Simulation summary

Within PBE0-D3(BJ), gaseous BH2(vinyl) is found to have a B-H internuclear separation (center-ligand) of 1.198 Å, a B-C internuclear separation (center-ligand) of 1.534 Å, a central B atomic charge from intrinsic atomic orbitals of 0.01 e and an atoms-in-molecules (AIM) charge of the central B atom of 1.94 e. Within r²SCAN+rVV10, the reaction PhCOOH → C7H5O2* + H* (by C-H scission; PhCOOH = benzoic acid) on Ru(0001) (clean surface) (A = 1.01 nm² per cell) (remark: this method missed its lab check on barriers) is found to have an ETS − EIS, with the adsorbed state as initial state (IS) of 0.88 eV and an ETS − E(separated reactants) of -2.57 eV. Cd on Si's site in 4H-SiC [P63mc] (on the 2b site with 4 C neighbours at a mean 1.89 Å) was studied in DD-RSH-CAM, where its (0/1+) level relative to the valence band maximum equals 0.69 eV, its donor ionization energy (0/1+) equals 2.65 eV, its acceptor ionization energy (1-/0) equals 1.12 eV, its (1-/0) level's depth below the conduction band minimum equals 2.22 eV, its (2-/1-) level relative to the valence band maximum equals 1.58 eV and its (2-/1-) level's depth below the conduction band minimum equals 1.76 eV. the P_Si defect 3.8 Å beneath the Co/Si-terminated (110) surface of CoSi₂ was studied in BEEF-vdW on rescaled rev-vdW-DF2 geometries (remark: the same calculation in rev-vdW-DF2 missed its lab check on pure metals), where its formation energy of substitutional P at the Si site relative to PH₃(g) − 3/2 H₂(g) and Si(s) equals -0.05 eV. The etch step (*N)2(*NH)SnF + HF(g) + H2O(g) → (*N)2SnF2···*NH2 + H2O(g) (HF adding across the Sn-N back bond (to *NH), with H2O as the proton's relay; Sn in place of the reacting Si atom) on β-Si₃N₄(0001) with 6.0 × 10¹⁴ NH₂/cm² and 6.0 × 10¹⁴ NH/cm² (simulation cell of 1.50 nm²) was studied in transition-state theory on rev-vdW-DF2//r²SCAN+rVV10 (remark: r2SCAN+rVV10 missed its lab check on barriers; a lower path may exist), where its log₁₀ of the surface reaction rate constant k (s⁻¹) from the adsorbed state at 25 °C equals -3.6, its log₁₀ of the surface reaction rate constant k (s⁻¹) from the adsorbed state at 250 °C equals 2.9 and its log₁₀ of the surface reaction rate constant k (s⁻¹) from the adsorbed state at 600 °C equals 6.3. Within harmonic transition-state theory on optB88-vdW//rev-vdW-DF2, the reaction CHNH* → CNH* + H* on Cu(111) (remark: the same calculation in rev-vdW-DF2 missed its lab check on barriers) is found to have a log10 of the forward rate coefficient in s⁻¹ at 200 °C of 4.7, a log10 of the forward rate coefficient in s⁻¹ at 300 °C of 6.3, a log10 of the forward rate coefficient in s⁻¹ at 400 °C of 7.5 and a base-10 logarithm of the per-site reverse rate constant in s⁻¹ at 300 °C and unit coverages of 5.6. the ligand redistribution MoBr₄(g) + AlH₃(g) → MoHBr₃(g) + AlH₂Br(g) was studied in r²SCAN-D4//ωB97X-D3(BJ) (remark: not checked against measurements; the saddle lies below the separated products; part of the path wasn't followed, so the barrier may be higher), where its transition-state enthalpy at 298 K (relative to the separated reactants, triplet path) equals -53.4 kJ/mol. Within HSE06 on r²SCAN geometries, an O atom (bonded to 2 In and 2 Zn; 3.48 Å from the defect) at an O vacancy (charge +2; the missing O was bonded to 1 In, 1 Ga and 2 Zn; nearest metals In at 2.2 Å, Zn at 2.6 Å, Zn at 2.8 Å, Ga at 2.9 Å and Zn at 3.0 Å) in amorphous indium gallium zinc oxide with an atomic ratio of In:Ga:Zn = 5:1:6 (remark: such values missed their lab check; a learned potential made the glass; the structure isn't a minimum in HSE06) is found to have a ¹⁷O quadrupole coupling constant (C_Q) of 1.47 MHz. Within ωB97X-D3(BJ), gaseous GeMeBr3⁻ (doublet, anion of: tribromo(methyl)germane) is found to have a min. Hirshfeld spin on one Br atom of 0.11 and a most positive spin population of an individual bromine atom from Hirshfeld analysis of 0.22. The 19 non-hydroxyl O atoms (those within 4 Å of the defect) at an O vacancy holding two H (charge +2; as one H on metal and a hydroxyl; the missing O was bonded to 2 Ga and 2 Zn; nearest metals Ga at 1.8 Å, Ga at 1.9 Å, Zn at 2.6 Å, Zn at 3.4 Å and Zn at 3.6 Å) in low-density a-InGaZnO₄ model with ρ = 5.24 g·cm⁻³ was studied in r2SCAN (remark: not checked against measurements; a learned potential made the glass; includes a lasting rearrangement of the glass; without the cell's charged background, about 0.2 eV higher per unit of positive charge), where its mean initial-state O 1s core-level shift (CLS) in binding energy vs. the same atoms without the defect equals 0.05 eV. Within r²SCAN+rVV10//rev-vdW-DF2, the reaction Ti(CH3)Cl3(g) + 7/6 Si3H8(g) → TiSi2(s) + 3/2 SiCl2(g) + 25/6 H2(g) + CH4(g) (remark: this method missed its lab check, putting depositions too far uphill) is found to have an electronic reaction energy ΔEr of 1.03 eV, a Gibbs free energy change at 200 °C for gaseous reactants and products each at 1 bar of -1.34 eV, a Gibbs free energy change at 300 °C for gaseous reactants and products each at 1 bar of -1.80 eV and a Gibbs free energy change at 400 °C for gaseous reactants and products each at 1 bar of -2.26 eV. the first intermediate in the aqueous cleavage of the Si-Si bond of SiH(SiH3)2-SiH3 (a cluster model of silicon) by OH⁻ (3 further explicit waters, etchant at 1 mol/L, associative path; at this point: adduct) was studied in B3LYP-D4/C-PCM, where its Si–Si_LG distance (LG: leaving group) equals 2.341 Å, its new Si–O bond length equals 1.844 Å and its entering group–reaction centre–leaving group bond angle equals 98 °. the gas-phase dissociation SiEt4⁺ → SiEt3⁺ + C2H5 was studied in ωB97M-V//ωB97X-D3(BJ) (remark: not checked against measurements), where its ΔE_diss(0 K) equals 1.05 eV. Within r²SCAN+rVV10, a wurtzite Al₀.₆₇Sc₀.₃₃N(0001) capacitor with Re(0001) electrodes under short-circuit boundary conditions (8 cation planes thick, ordered alloy with zigzag chains of the rarer cation, hcp Re strained to fit the film, abrupt single-domain model, at the interface that the polarization points toward) (remark: not checked against measurements) is found to have a 2D density of Sc(film)···Re(electrode) close contacts of 25.3 per nm², a minimum distance between Sc in the film and Re in the electrode of 2.66 Å, an average contact length d_avg from scandium in the film to rhenium in the electrode of 3.61 Å, a 2D density of Al(film)···Re(electrode) close contacts of 21.7 per nm², a minimum distance between Al in the film and Re in the electrode of 2.87 Å and an average contact length d_avg from aluminum in the film to rhenium in the electrode of 2.92 Å. The reaction Si3H8(g) → SiH(SiH3)2* + H* (dissociative adsorption) at two bonded surface atoms (bare Ge and bare Ge) on otherwise H-covered Ge(110) (1.36 nm² cell) was studied in rev-vdW-DF2//r²SCAN+rVV10 (remark: not checked against measurements), where its precursor-state adsorption energy before reaction (negative = bound) equals -0.48 eV and its energy of the product relative to the separated reactants equals -1.42 eV. The hydrogen interstitial adjacent to the hydrogen interstitial in alpha-Al₂O₃ [R-3c] (charge +2, atom: Al with 6 O at 1.81 to 2.21 Å, 4.0 Å from the defect) was studied in r²SCAN ΔSCF (remark: such values missed their lab check, which had only other elements), where its Al 2p BE shift vs. pristine crystal equals 0.82 eV, its initial-state Al 2p binding-energy shift with respect to the pristine crystal equals 0.81 eV and its core-hole screening component of the aluminum 2p XPS chemical shift vs. the defect-free crystal equals 0.01 eV.